Computed values

According to LDA, TaRhAu2 (P4/mmm) (remark: without LO-TO splitting) has an ω$_{max}$(Γ) of 190 cm⁻¹.
At the GFN1-xTB (tight binding) level, Ga$_{9}$NAs$_{8}$ (P31m, #157) (remark: without LO-TO splitting) shows an ω$_{max}$(Γ) of 318 cm⁻¹.
According to r2SCAN, ReRh$_{2}$ (Immm, #71) (remark: without LO-TO splitting) has an ω$_{max}$(Γ) of 245 cm⁻¹.
At the LC-ωPBE+SOC level, Ag$_{2}$CaPbBr$_{6}$ (R3, #146) (remark: without LO-TO splitting) shows an ω$_{max}$(Γ) of 181 cm⁻¹.
According to HSE06, Rb$_{2}$Ba$_{2}$BiSb (P$\bar{4}$m2, #115) (remark: without LO-TO splitting) has an ω$_{max}$(Γ) of 109 cm⁻¹.
At the r2SCAN level, InGa$_{3}$AsSb$_{3}$ (P3m1, #156) (constrained to the InGa$_{3}$PSb$_{3}$ lattice) (remark: without LO-TO splitting) shows an ω$_{max}$(Γ) of 252 cm⁻¹.
According to rigid-ion Morse (force field), Ba$_{4}$SiGeO$_{8}$ (Pmn2$_{1}$, #31) (external pressure of 8 GPa) (remark: without LO-TO splitting) has an ω$_{max}$(Γ) of 961 cm⁻¹.
At the r2SCAN level, B$_{2}$GaAl$_{2}$N$_{5}$ (I$\bar{4}$m2, #119) (remark: without LO-TO splitting) shows an ω$_{max}$(Γ) of 1065 cm⁻¹.
At the r2SCAN level, Sn4SSe2Te (C2/m) (on the lattice of Pb4SSe2Te) (remark: without LO-TO splitting) shows an ω$_{max}$(Γ) of 147 cm⁻¹.
At the r2SCAN level, PbSi$_{7}$C$_{2}$Ge$_{6}$ (Imm2, #44) (remark: without LO-TO splitting) shows an ω$_{max}$(Γ) of 631 cm⁻¹.
According to PBEsol, TiOsIrAl (F$\bar{4}$3m, #216) (remark: without LO-TO splitting) has an ω$_{max}$(Γ) of 334 cm⁻¹.
According to PET-MAD-S 1.6 (machine-learned potential), Pb$_{4}$MgS$_{5}$ (R$\bar{3}$m, #166) (remark: without LO-TO splitting) has an ω$_{max}$(Γ) of 303 cm⁻¹.
At the PET-MAD-S 1.6 (machine-learned potential) level, Al$_{3}$PAs$_{2}$ (P6$_{3}$mc, #186) (remark: without LO-TO splitting) shows an ω$_{max}$(Γ) of 453 cm⁻¹.
At the CHGNet 0.3.0 (machine-learned potential) level, HfS (I4$_{1}$md, #109) (remark: without LO-TO splitting) shows an ω$_{max}$(Γ) of 265 cm⁻¹.
At the HSE06 level, In$_{2}$Ti$_{2}$O$_{7}$ (C2/m, #12) (-3% (001) biaxial strain) (remark: without LO-TO splitting) shows an ω$_{max}$(Γ) of 931 cm⁻¹.
At the r2SCAN+D3(BJ) level, HfZrSnS$_{6}$ (Cm, #8) (+1% (001) biaxial strain) (remark: without LO-TO splitting) shows an ω$_{max}$(Γ) of 336 cm⁻¹.